First-principles data

crystal & space group & system & theory & direction-averaged optical dielectric constant & direction-averaged n(0) \\
\hline
Zn$_2$CaH$_3$O$_3$F$_3$ & #8 & - & DFT (PBEsol) & 2.659 & 1.631 \\
W$_2$InCsO$_8$ & #164 & -3% biaxial strain in the (10-10) plane, other dimensions held & GAM & 2.847 & 1.687 \\